Q: What does r²SCAN give for the fluorine interstitial in Sc$_{2}$Ba$_{2}$O$_{5}$ (Pbam, No. 55)?
A: The effective volume of one added fluorine atom is 6.8 Å³ and the total magnetic moment of the cell with one extra F atom relative to the pristine cell is 1 μB.

Q: What does r2SCAN with independent particles and HSE06's gap, at 589 nm give for VMg$_{2}$BiO$_{6}$ (Cmcm, No. 63) (gap: HSE06, wavelength: 589, thickness: 500)?
A: The refractive index n at 589 nm (below the direct band gap) is 2.05 and the birefringence at 589 nm (if below the direct band gap) is 0.062.

Task: estimate the r²SCAN result for U2O2Se (P-3m1).
Answer: mean atomic volume 19 Å³ per atom

Q: What does r²SCAN give for a (121)-oriented Al$_{8}$Ir$_{2}$V surface (Immm, No. 71)?
A: The WF is 4.0 eV.

Task: estimate the r2SCAN, without spin-orbit coupling, at 300 K result for DyZnAsO (P4/nmm).
Answer: electron effective mass for density of states calculations 0.80 m_0 and DOS effective mass m$_{d}$* for holes 2.74 m_0

Q: What does r2SCAN+rVV10 give for Na2Ba2Mg15 (R-3m)?
A: The mean atomic volume is 27 Å³ per atom.

Q: What does r2SCAN+rVV10 give for Nd$_{2}$BaS$_{4}$ (Pnma, No. 62)?
A: The density ρ is 4.91 g cm⁻³ and the energy above the convex hull of competing phases is -25 meV/atom.
In experiments on it, the density is 4.83 g/cm³ (CaFe2O4 type, X-ray density).

Q: What does r²SCAN give for Sc16Co24NiIr7 (C2/m)?
A: The bulk modulus is 156 GPa.